TMS-silylated amorphous SiO2 with 2.1 O-SiMe3 and 2.1 OH per nm², F atom (in C2HF3O2; bonded to C; one of 3 alike) of reacted CF3COOH (turned into C3H4F3O2 (with CH3 from the slab, on Si)), adsorption density 0.69 nm⁻² by r²SCAN on r²SCAN+rVV10 geometries (remark: one small patch, and a learned potential made the glass; the surface is metastable, as it has a lower form; other products may be lower) -> initial-state Bader charge of F (no core hole) -0.67 e, atoms-in-molecules (AIM) charge on F with the core vacancy present and its charge counted 0.07 e, increase in the adsorbate's Bader electron population with the core hole (an overestimate of the charge transfer) 0.13
bare SnO2 rutile (110) surface, F atom (in C5HF6O2; bonded to C; one of 6 alike) of reacted hexafluoroacetylacetone (enol) (split into C5HF6O2 (on Sn) and H (on O)), adsorption density 0.78 nm⁻² by r²SCAN on r²SCAN+rVV10 geometries (remark: other products may be lower) -> initial-state Bader charge of F (no core hole) -0.65 e, atoms-in-molecules (AIM) charge on F with the core vacancy present and its charge counted 0.07 e, increase in the adsorbate's Bader electron population with the core hole (an overestimate of the charge transfer) 0.13, range (max − min) of F 1s shifts over like atoms in the initial-state approximation 0.15 eV
hydroxylated (0001) surface of wurtzite ZnO with 5.6 bridging OH groups per nm², F atom (bonded to Zn of the surface; accepting 2 H bonds from O) of reacted NF3 (split into NO (with O from the slab, on O) and 3 × F (on Zn)), adsorption density 0.92 nm⁻² by r²SCAN on r²SCAN+rVV10 geometries (remark: the slab has an unscreened polarization field; other products may be lower) -> initial-state Bader charge of F (no core hole) -0.79 e, atoms-in-molecules (AIM) charge on F with the core vacancy present and its charge counted -0.02 e, increase in the adsorbate's Bader electron population with the core hole (an overestimate of the charge transfer) 0.19
iridium [Fm-3m, #225], (111) cleavage through a layer of interstitial F, Γ_F = 3.91 nm⁻² (1 per 4 primitive 2D cells), cell charge q = 0, cut between atomic planes spaced by 2.22 Å, post-cleavage state with F on the geometry-optimized surface by r²SCAN (remark: r2SCAN probably overstates the clean faces' magnetism) -> partial charge on fluorine from Bader analysis -0.58 e, shortest F-Ir interatomic distance 1.945 Å, F height above the topmost host atom 1.95 Å
rhombohedral LaAlO3 [R-3c], F on O's site next to Mg on Al's site, charge 0, atom: F with 1 Al at 1.94 Å, 1 Mg at 2.02 Å and 4 La at 2.59 to 2.91 Å, part of the defect by r²SCAN -> ground-state partial charge on fluorine from Bader analysis -0.89 e
zirconium boride [P6/mmm, #191], fluorine in an interstitial position, energetically preferred site, F with 3 Zr and 8 B neighbors by r²SCAN -> partial charge on fluorine from Bader analysis -0.86 e, F Bader volume 7.0 Å3
adsorbate-free Ti (0001) facet, F atom (in C5HF4O2; bonded to C; one of 4 alike) of reacted hexafluoroacetylacetone (enol) (split into C5HF4O2 (on Ti), 2 × F (on Ti) and H (on Ti)), adsorption density 0.84 nm⁻² by r²SCAN on r²SCAN+rVV10 geometries (remark: other products may be lower) -> initial-state Bader charge of F (no core hole) -0.67 e, atoms-in-molecules (AIM) charge on F with the core vacancy present and its charge counted 0.03 e, increase in the adsorbate's Bader electron population with the core hole (an overestimate of the charge transfer) 0.49, range (max − min) of F 1s shifts over like atoms in the initial-state approximation 0.15 eV
bare, unpassivated (101) surface of the anatase polymorph of TiO2, F atom (in F3Si; bonded to Si, and to Ti of the surface) of reacted SiF4 (split into F3Si (on O and Ti) and F (on Ti)), adsorption density 0.86 nm⁻² by r²SCAN on r²SCAN+rVV10 geometries (remark: other products may be lower) -> initial-state Bader charge of F (no core hole) -0.84 e, atoms-in-molecules (AIM) charge on F with the core vacancy present and its charge counted -0.03 e, increase in the adsorbate's Bader electron population with the core hole (an overestimate of the charge transfer) 0.13
bare β-Si3N4(0001), F atom (in F3W; bonded to W; one of 2 alike) of the adsorbed product of the step WF5* → WF4* + F* (earlier: WF6 dissociates at its bond to F), coverage 0.67 per nm² by r²SCAN on r²SCAN+rVV10 geometries (remark: the surface is metastable, as it has a lower form; the product may have lower forms) -> initial-state Bader charge of F (no core hole) -0.58 e
TiN(111), with a full layer of NH in the places of the next N, F atom (bonded to Ti of the surface) of reacted NF3 (split into F2HN (with H from the slab, with no bond to the surface) and F (on Ti)), coverage 1.08 per nm² by r²SCAN on r²SCAN+rVV10 geometries (remark: an idealized termination; other products may be lower) -> initial-state Bader charge of F (no core hole) -0.67 e, atoms-in-molecules (AIM) charge on F with the core vacancy present and its charge counted 0.02 e, increase in the adsorbate's Bader electron population with the core hole (an overestimate of the charge transfer) 0.33
W(110) surface with a 1/2 ML (2×1) oxygen overlayer in threefold sites, F atom (bonded to 3 W of the surface) of reacted MoF6 (split into F5Mo (on O and W) and F (on W)), adsorption density 0.88 nm⁻² by r²SCAN on r²SCAN+rVV10 geometries (remark: other products may be lower) -> initial-state Bader charge of F (no core hole) -0.71 e, atoms-in-molecules (AIM) charge on F with the core vacancy present and its charge counted -0.06 e, increase in the adsorbate's Bader electron population with the core hole (an overestimate of the charge transfer) 0.41
F-terminated Si(100)-(2×1) (one F per dimer atom), F atom (bonded to Si of the surface; one of 2 alike) of reacted SF6 (split into F4S (with no bond to the surface) and 2 × F (on Si)), adsorption density 0.85 nm⁻² by r²SCAN on r²SCAN+rVV10 geometries (remark: other products may be lower) -> initial-state Bader charge of F (no core hole) -0.84 e, atoms-in-molecules (AIM) charge on F with the core vacancy present and its charge counted -0.04 e, increase in the adsorbate's Bader electron population with the core hole (an overestimate of the charge transfer) 0.20
Al2O3 (amorphous, bare surface), F atom (bonded to W; one of 4 alike) of intact adsorbed WF6, adsorption density 0.90 nm⁻² by r²SCAN on r²SCAN+rVV10 geometries (remark: one small patch, and a learned potential made the glass; partly dissociated, with a bond stretched by over 18%; at best metastable, as a reacted form is lower; less sure, as electrons probably drifted into a level that the hole pulls down) -> atoms-in-molecules (AIM) charge on F with the core vacancy present and its charge counted 0.06 e, increase in the adsorbate's Bader electron population with the core hole (an overestimate of the charge transfer) 0.18
clean m-HfO2(-111), F atom (bonded to Cl, and to Hf of the surface; F-Cl 1.85 Å, F-surface Hf 2.29 Å) of intact adsorbed ClF3, adsorption density 0.76 nm⁻² by r²SCAN on r²SCAN+rVV10 geometries (remark: at best metastable, as a reacted form is lower; less sure, as electrons probably drifted into a level that the hole pulls down) -> atoms-in-molecules (AIM) charge on F with the core vacancy present and its charge counted 0.02 e, increase in the adsorbate's Bader electron population with the core hole (an overestimate of the charge transfer) 0.39
bare bixbyite In2O3(111), F atom (bonded to 3 In of the surface) of reacted MoF6 (split into F5MoO (with O from the slab, on In) and F (on In)), coverage 0.56 per nm² by r²SCAN on r²SCAN+rVV10 geometries (remark: other products may be lower) -> initial-state Bader charge of F (no core hole) -0.78 e, atoms-in-molecules (AIM) charge on F with the core vacancy present and its charge counted -0.04 e, increase in the adsorbate's Bader electron population with the core hole (an overestimate of the charge transfer) 0.28
clean m-ZrO2(-111), F atom (bonded to Zr of the surface) of reacted SF4 (split into F3S (on O and Zr) and F (on Zr)), adsorption density 0.75 nm⁻² by r²SCAN on r²SCAN+rVV10 geometries (remark: other products may be lower) -> initial-state Bader charge of F (no core hole) -0.72 e, atoms-in-molecules (AIM) charge on F with the core vacancy present and its charge counted 0.02 e, increase in the adsorbate's Bader electron population with the core hole (an overestimate of the charge transfer) 0.24
molybdenum monocarbide [P-6m2, #187], fluorine in an interstitial position, other low-energy position, F in place of a host C pushed off-site, F neighbors Mo ×6 and C ×3, F offset 0.43 Å from the nearest regular C lattice site by r²SCAN -> partial charge on fluorine from Bader analysis -0.77 e, F Bader volume 7.6 Å3
hafnium zirconate [Pc, #7], fluorine incorporated on the oxygen sublattice next to tantalum incorporated on the hafnium sublattice, polar orthorhombic phase, Hf and Zr in alternate (001) planes, charge -2, on the O site with 2 Hf at 2.13 to 2.25 Å and 2 Zr at 2.13 to 2.26 Å, atom: F with 2 Zr at 2.15 to 2.35 Å, 1 Hf at 2.18 Å and 6 O at 2.46 to 2.78 Å, part of the defect by r²SCAN -> ground-state partial charge on fluorine from Bader analysis -0.81 e
H-terminated Si0.5Ge0.5(100)-(2×1) (one H per dimer atom), F atom (in F5W; bonded to W; one of 5 alike) of the adsorbed product of the step Si-H* + WF6 → Si-WF5* + HF, adsorption density 0.82 nm⁻² by r²SCAN on r²SCAN+rVV10 geometries (remark: one random arrangement of the alloy; the product may have lower forms) -> initial-state Bader charge of F (no core hole) -0.61 e, range (max − min) of F 1s shifts over like atoms in the initial-state approximation 0.40 eV
Ti2CN [I41/amd, #141], F bound to the C vacancy, F-Ti coordination number 6, one N leaves its site to form the antisite N_C by r²SCAN -> partial charge on fluorine from Bader analysis -0.88 e, F Bader volume 10.1 Å3
nickel monosilicide [Pnma, #62], off-center F_Si defect, isostructural with MnP, 96 atomic sites per supercell by r²SCAN -> partial charge on fluorine from Bader analysis -0.74 e, shortest F-Ni interatomic distance 2.02 Å, distance of the fluorine atom from its nominal lattice position 0.60 Å, coordination number of F 3, defect relaxation volume 2.2 Å3, lowest principal component of the defect's elastic dipole -3.5 eV
cubic Sc2O3 [Ia-3], F on O's site next to F on O's site, charge -2, atom: F with 3 Sc at 2.13 to 2.19 Å, 1 F at 2.38 Å and 3 O at 2.40 to 2.74 Å, part of the defect by r²SCAN (remark: leaves out electrons in basins with no nucleus) -> ground-state partial charge on fluorine from Bader analysis -0.83 e
GaAs(110) (clean surface), F atom (bonded to B; F-B 1.38 Å; one of 2 alike) of intact adsorbed BF3, adsorption density 0.74 nm⁻² by r²SCAN on r²SCAN+rVV10 geometries -> initial-state Bader charge of F (no core hole) -0.87 e, atoms-in-molecules (AIM) charge on F with the core vacancy present and its charge counted -0.06 e, increase in the adsorbate's Bader electron population with the core hole (an overestimate of the charge transfer) 0.33
adsorbate-free Cu (111) facet, F atom (in F5Mo; bonded to Mo) of the adsorbed product of the step MoF6 → MoF5* + F*, adsorption density 1.14 nm⁻² by r²SCAN on r²SCAN+rVV10 geometries (remark: may be in another magnetic state; the product may have lower forms) -> initial-state Bader charge of F (no core hole) -0.54 e, atoms-in-molecules (AIM) charge on F with the core vacancy present and its charge counted 0.02 e, increase in the adsorbate's Bader electron population with the core hole (an overestimate of the charge transfer) 0.96